Calculated properties

V-Al-Mo compound V₄AlMo₃ (Fmmm) | SevenNet-0 (machine-learned potential) | formation energy -0.04 eV per atom
In₃Al₄P₄As₃ (R3m) | PET-OMat-S (machine-learned potential) (remark: without LO-TO splitting) | highest phonon wavenumber at q = 0 (without LO–TO splitting) 435 cm⁻¹
scandium gold sulfide (ScAuS₂) (P3m1) | optB88-vdW | average volume per atom 20.8 Å³/atom
molybdenum vanadium sulfide (MoV₂S₆) (R3̄) | rVV10+SOC | density of electronic states g(E) within roughly 0.2 eV on either side of the Fermi level 0.638 states/eV per atom
cesium aluminum telluride (CsAlTe₂) (C2/c) | DFT (r2SCAN) | CBM effective mass 0.70 m0
In₄N₂PAs (R3m) | r2SCAN+SOC | density of electronic states g(E) within roughly 0.2 eV on either side of the Fermi level 0.099 states/eV per atom
CdZn₂S₂Se (P3m1) | DFT (PBEsol) | average volume per atom 22.0 Å³/atom
Ti-Mo-Pt-Al compound TiMoPtAl₃ (Amm2) | DFT (PBEsol) | formation energy -0.58 eV per atom